At the HSE06 level, Au-site Mo in A15 V₃Au (1 in every 8 substituted) shows a substitution energy of -0.64 eV.
According to r2SCAN+SOC, a (101̄0)-oriented surface of Hf₃C₂N (space group No. 164) (11.2 Å thick) has a density of states within about 0.2 eV of the Fermi level of 0.302 states/eV per atom.
At the HLE17 level, a neutral Te vacancy in Rb2TeN2 (space group C2/c) (30-atom cell) shows a net spin moment of the cell of 2 μB and a largest spin moment on one atom of 0.178 μB.
According to HSE12s, O-site F (next to 1 Ir) in Ba₂IrO₄ (space group No. 139) (1 in every 20 substituted) has a density of states within about 0.4 eV of the Fermi level of 0.328 states/eV per atom.
At the PBEsol+DMFT level, Mn₂Cr₆Co (space group No. 71) shows a calculated band gap of 0.00 eV.
At the PBEsol level, a neutral Nb-on-Mn antisite defect (site 1 of 2) in Nb₄Mn₃Fe (space group No. 47) (32 atoms per supercell) shows a density of states within about 0.4 eV of the Fermi level of 0.726 states/eV per atom, a spin polarisation near the Fermi level of 14.41 %, a net spin moment of the cell of 1.337 μB and a largest spin moment on one atom of 0.594 μB.
According to HSE06, the (101) surface of TlAlPo2 (space group I4/mcm) (8.1 Å film) has a calculated smallest direct gap of 1.579 eV.
According to HSE06, a (112̄0)-oriented surface of InSbTe₂ (space group No. 160) (8.6 Å thick) has an electron affinity of 3.81 eV.
According to PET-MAD-S 1.6 (machine-learned potential), Hf2ZrTl6Ga3 (space group Fmmm) has a volume of 21.6 Å³/atom.
At the HSE06 level, a (110)-oriented surface of LiMgN (space group No. 216) (8.8 Å thick) shows a surface energy of 1.48 J/m2.
At the MACE-MPA-0 (machine-learned potential) level, HfSc5Ru4Ni2 (space group I4/mmm) shows a shear modulus (Hill average) of 66.02 GPa, a Young's modulus (Hill average) of 171.1 GPa, a highest zone-centre vibration of the computed cell of 258.7 cm⁻¹, an energy of mixing from Sc3Ru2Ni and Hf3Ru2Ni in the P4/mmm structure of -35.49 meV/atom, a Poisson's ratio (Hill average) of 0.296 and a longitudinal speed of sound in a polycrystal of 5.413 km/s.
At the MACE-MPA-0 (machine-learned potential) level, a (100)-oriented surface of La₂Y₂Ge₂O (space group No. 139) (6.8 Å thick) shows a surface energy of 0.90 J/m2.
According to PBEsol, the (010) surface of Pd3Au4Cu (space group C2/m) (8.0 Å film) has a work function of 5.35 eV.
At the WC level, FeCo₂Ni (space group No. 160) shows a density of states within about 0.4 eV of the Fermi level of 1.165 states/eV per atom, a spin polarisation near the Fermi level of -40.64 % and a largest spin moment on one atom of 2.334 μB.
According to PBEsol, a neutral Zr vacancy in ZrPd2Si2 (space group Cmc21) (30-atom cell, from the pure elements) has a defect formation energy of 3.46 eV.
According to BEEF-vdW, a thin (101̄0)-oriented layer of Mg₂Ir₃Sb (film thickness ~8 Å, plane indexed on the ordered lattice, In replacing the outermost Mg atoms) has a density of states within about 0.2 eV of the Fermi level of 0.379 states/eV per atom.
At the PBEsol level, a neutral La monovacancy in LaPdIn (space group No. 157) (27 atoms per supercell, pure elements as reference) shows a defect formation energy of 3.25 eV.
According to PBEsol, Sc₂AsPO₈ (space group No. 38) has a static permittivity of 12.7.
According to r2SCAN+SOC, Zr-site Hf (13-fold site) in Co₂Zr₃Si₄ (space group No. 12) (1 in every 9 substituted) has a density of states within about 0.4 eV of the Fermi level of 0.561 states/eV per atom.
According to r2SCAN+SOC, a neutral Cs vacancy in CsPdTe (space group C2/m) (36-atom cell, from the pure elements) (remark: doubtful: it includes the strain energy of another functional's geometry) has a defect formation energy of 2.37 eV.
At the r2SCAN level, a (100)-oriented surface of Fe₅O₈ (space group No. 12) (14.3 Å thick) shows a work function of 4.40 eV.
According to SOGGA, O-site N in Eu₂OI₂ (space group No. 72) (1 in every 6 substituted) (remark: doubtful: it includes the strain energy of another functional's geometry) has a substitution energy of 3.28 eV.
According to rev-vdW-DF2, a two-dimensional (2D) nanosheet of GaTeSiAs (space group No. 156) (1L) (remark: doubtful) has a calculated smallest direct gap of 1.080 eV.
At the r2SCAN level, Al₆Sb₅As (space group No. 189) shows a transverse speed of sound in a polycrystal of 2.036 km/s and an elastic Debye temperature of 241.6 K.
At the rVV10 level, SnGe3S4Se4 (space group P222) shows a hole mass (harmonic mean over directions) of 2.402 m_e, a highest zone-centre vibration of the computed cell of 397.8 cm⁻¹ and an energy of mixing from SnSSe and GeSSe in the Pccm structure of 6.835 meV/atom.
According to vdW-DF3-opt1, S-site Cl (site 1 of 2) in Y₈CP₃S₄ (space group No. 166) (1 in every 8 substituted) has a density of states within about 0.4 eV of the Fermi level of 0.310 states/eV per atom.
At the r2SCAN level, a neutral Pt monovacancy (site 5 of 5) in Y₂Pt₈P (space group No. 8) (33 atoms per supercell) shows a density of states within about 0.4 eV of the Fermi level of 0.445 states/eV per atom.
According to r2SCAN, Si-site Sb (site 4 of 7) in Si₇C₃ (space group No. 8) (1 in every 21 substituted) has a lattice constant a of 11.25 Å, a lattice constant b of 3.426 Å, a lattice constant c of 8.547 Å, a mean distance from the doped site to its 2 nearest neighbours of 2.359 Å and a change in volume per atom of 3.240 %.
At the PBEsol level, a neutral Sc monovacancy in Sc₆Ga₂O (space group No. 225) (36 atoms per supercell, pure elements as reference) shows a defect formation energy of 1.28 eV.
According to r2SCAN, Ti2FePtSb2 (space group I-42d) has a volume of 18.3 Å³/atom.
At the r2SCAN level, Pd₅Zn₂Al (space group No. 139) shows a lattice constant a of 4.048 Å, a lattice constant c of 13.89 Å, a density of 10.07 g/cm³, a mean distance to the nearest neighbour of 2.630 Å and a shortest distance between two atoms of 2.598 Å.
At the PBEsol level, a (001)-oriented surface of CoPd₂ (space group No. 71) (8.1 Å thick) shows a mean distance to the nearest neighbour of 2.587 Å, a distance between the film's outermost nuclei of 6.599 Å and a shortest distance between two atoms of 2.574 Å.